Computed values

Calculations on a vacancy of S beside a vacancy of S in the same plane in free-standing monolayer 1T-HfS2 with HSE06 (remark: the spin is unsure; such sites, shapes and spins missed their lab check) yield a net spin moment (charge +2) of 0.0 μB.
With r2SCAN, we obtain for an In atom (bonded to 5 O; 3.59 Å from the defect) at an O vacancy holding one H (charge +1; as H on metal; the missing O was bonded to 2 In and 1 Zn; nearest metals In at 2.0 Å, Zn at 2.1 Å, In at 2.1 Å, Ga at 3.5 Å and In at 3.5 Å) in amorphous In-Ga-Zn oxide (In:Ga:Zn = 4:2:3) (remark: not checked against measurements; a learned potential made the glass; without the cell's charged background, about 0.2 eV higher per unit of positive charge; with the core hole its sign may differ) an initial-state In 1s binding-energy shift (relative to its element's mean in the defect-free film) of 0.24 eV and an initial-state In 1s binding-energy shift (relative to the same atom without the defect) of 0.33 eV.
With LAK on r²SCAN geometries, we obtain for a Zn atom (bonded to 5 O; 2.93 Å from the defect) at an O vacancy (charge 0; the missing O was bonded to 1 In and 2 Ga; nearest metals Ga at 1.6 Å, Ga at 1.8 Å, In at 2.3 Å, Zn at 2.9 Å and Zn at 3.0 Å) in am-InGaZnO4 (remark: such values missed their lab check; a learned potential made the glass) a quadrupole coupling C_Q of ⁶⁷Zn of -15.2 MHz.
Calculations on gaseous NbOF2⁻ (singlet, anion of: difluorooxoniobium) with ωB97X-D3(BJ) yield a harmonic wavenumber (mode 1 of 6 in ascending order) of 106 cm-1, a harmonic wavenumber (mode 2 of 6 in ascending order) of 154 cm-1, a harmonic wavenumber (mode 3 of 6 in ascending order) of 246 cm-1, a harmonic wavenumber (mode 4 of 6 in ascending order) of 561 cm-1, a harmonic wavenumber (mode 5 of 6 in ascending order) of 619 cm-1 and a harmonic wavenumber (mode 6 of 6 in ascending order) of 986 cm-1.
Calculations on the aqueous In(OH)2(H2O)-PH2 + H2SO4 reaction (In–P cleavage, InP cluster model) (extra explicit H2O: 3, etchant: 1 mol/L, preassociated, pathway: metal binds incoming ligand first) with ωB97M-V/SMD//B3LYP-D4 (remark: this method missed its lab check; includes the metal's uptake of water; the metal may hold too few waters) yield a Gibbs energy of the reactant complex relative to the separated reactants (25 °C) of -84.4 kJ/mol, a Gibbs energy of the first transition state relative to the separated reactants (In-O forms, 25 °C) of -70.0 kJ/mol, a Gibbs energy of the first intermediate relative to the separated reactants (with the bond whole and a new group other than water on the metal, 25 °C) of -95.9 kJ/mol, a Gibbs energy of the second transition state relative to the separated reactants (2 H transfers, 25 °C) of -13.1 kJ/mol, a Gibbs energy of the second intermediate relative to the separated reactants (with the bond whole and a new group other than water on the metal, 25 °C) of -72.0 kJ/mol and a Gibbs energy of the third transition state relative to the separated reactants (In-P breaks, 25 °C) of -42.7 kJ/mol.
With transition-state theory on r²SCAN+rVV10, we obtain for the reaction AlMe2(OiPr) → AlC4H10O* + CH3* (AlMe2(OiPr) = isopropoxodimethylaluminium) at a full inhibitor layer of (dimethylamino)trimethylsilane (bound by SiMe3(NMe2) → SiC5H14N* + ½ H2; 2.0 per nm²) on bare (110) face of tungsten (1.48 nm² supercell, gas pressure 10 Pa) (remark: not checked against measurements; from a constrained structure, not a true saddle; other bonds change too; the top may be a constrained point on the way into the layer; with estimated vibrations) a log10 of the net rate per site in s⁻¹, ignoring competing reactions (150 °C) of -6.5, a log10 of the net rate per site in s⁻¹, ignoring competing reactions (250 °C) of -5.6 and a log10 of the net rate per site in s⁻¹, ignoring competing reactions (350 °C) of -4.9.
With r²SCAN+rVV10, we obtain for a substrate-free (001) film of beta-Ga2O3 (C2/m) made up of 4 cationic layers (12.2 x 3.0 x 5.8 Å reference cell for hkl, uncovered surfaces) (remark: not checked against measurements; it may have no barrier to the lower form; only metastable) an effective coordination number in cation layer 1 (counted from the face with the higher vacuum level) of 4.1, an effective coordination number in cation layer 2 (counted from the face with the higher vacuum level) of 4.9, an effective coordination number in cation layer 3 (counted from the face with the higher vacuum level) of 4.9 and an effective coordination number in cation layer 4 (counted from the face with the higher vacuum level) of 4.0.
With detailed balance with unit sticking on r²SCAN+rVV10//rev-vdW-DF2, we obtain for CH3OH on Si-terminated NiSi2(111) (remark: the same calculation in rev-vdW-DF2 missed its lab check on binding energies) a log10 of the desorption rate constant in s⁻¹ (200 °C) of 10.4, a log10 of the desorption rate constant in s⁻¹ (300 °C) of 11.3 and a log10 of the desorption rate constant in s⁻¹ (400 °C) of 11.9.
Calculations on the reaction O-[C5H13O2Si]* + HfCp(NMe2)3 → O-Hf(C5H5)(NMe2)2* + [C5H13O2Si]NMe2* (HfCp(NMe2)3 = (cyclopentadienyl)tris(dimethylamido)hafnium) at a full inhibitor layer of trimethoxy(propyl)silane (bound by Si(nPr)(OMe)3 + H* → SiC5H13O2* + CH4O; 2.5 per nm²), less one molecule per cell, on amorphous HfO2 with 6.7×10¹⁴ OH/cm² (surface cell area 1.19 nm²) with r²SCAN+rVV10 (remark: not checked against measurements; one patch of a glass that a learned potential made; other bonds change too) yield a reaction energy (from the separated reactants to the adsorbed products) of -0.05 eV.
Calculations on a Ti atom occupying a Zr lattice site (TiZr) in ZrO2 (zirconia) in No. 29 with HSE06 (remark: the carriers may be the host's own; a charge may not be stable; this method missed its lab check) yield a highest stable charge of 2 e.
Calculations on interstitial Cu at the antiphase boundary on (110) in GaP in F-43m (after sliding sideways from the ideal structure, charge +1) with r²SCAN (VASP) (remark: not checked against measurements) yield a segregation energy (on the lowest site in the fault, negative if bound) of -0.011 eV and a segregation energy (on the lowest site near the fault, negative if bound) of -0.022 eV.
Calculations on a Ga atom (with a share of the trapped electrons; neighbours O at 1.82, 2.00 and 2.01 Å; H at 2.18 Å; nearest metal Ga at 2.46 Å; 1.61 Å from the defect) at an O vacancy holding one H (charge -1; as H on metal; the missing O was bonded to 2 Ga and 1 Zn; nearest metals Ga at 1.6 Å, Ga at 1.7 Å, Zn at 2.1 Å, Zn at 2.6 Å and Zn at 3.5 Å) in amorphous Ga-Zn oxide (Ga:Zn = 1:2) with r2SCAN (remark: such values missed their lab check; a learned potential made the glass; metals trap two of the electrons, and in HSE06 such forms are almost never as stable as charge +1) yield a quadrupole coupling C_Q of ⁷¹Ga of -32.5 MHz and a field-gradient asymmetry η of 0.74.
Calculations on aqueous-phase [LaF3(H2O)5] (distorted dodecahedral, singlet) with ωB97M-V/SMD//B3LYP-D4 with no outer waters yield a HOMO energy of -11.543 eV, a LUMO energy (may be a diffuse state) of 0.410 eV, a continuum solvation energy of -264.8 kJ/mol and a dipole moment of 16.43 D.
Calculations on the reaction MoO2Cl2 → MoO2Cl* + Cl* on wz-CoO(0001) with 5.7 bridging OH nm⁻², as a model of the native oxide on cobalt (surface cell area 1.40 nm²) with optB88-vdW//r²SCAN+rVV10 (remark: r2SCAN+rVV10 missed its lab check on barriers; other bonds change too; this method nearly closes the oxide's gap) yield a transition-state energy (relative to the separated reactants) of -2.27 eV.
With B2GP-PLYP-D3(BJ)//ωB97X-D3(BJ), we obtain for the gas-phase dissociative electron attachment e⁻ + Al(allyl)3 → Al(allyl)2 + allyl⁻ (remark: not checked against measurements) a thermochemical threshold energy at 0 K of 2.28 eV.
With B2GP-PLYP-D3(BJ)//ωB97X-D3(BJ), we obtain for electron-impact cracking of TiCl4 gas to TiCl3⁺ + Cl + 2e⁻ (remark: not checked against measurements) a thermochemical threshold energy at 0 K of 12.77 eV.